We ran DFT-r2SCAN on antimony incorporated on the tin sublattice in SnGe$_{11}$ [R3] (1 in every 4 substituted) and found that its density of states within about 0.4 eV of the Fermi level is 0.159 states/eV per atom. When niobium incorporated on the scandium sublattice (next to 10 In and 2 Sc) in Sc$_{3}$In$_{7}$ [P$\bar{1}$] (1 in every 9 substituted) is calculated with DFT-PBEsol, the substitution energy is 1.32 eV. We ran rMS-RPBEl on TiRh$_{4}$Zn$_{2}$Al [P4/mmm] and found that its density of states within about 0.4 eV of the Fermi level is 0.242 states/eV per atom. We ran r2SCAN+D3(BJ) on a neutral V vacancy in VTe2H [R3m] (28-atom cell) and found that its mean outward shift of the defect site's first shell of neighbours is 0.383 Å and its largest shift of a host atom is 0.394 Å.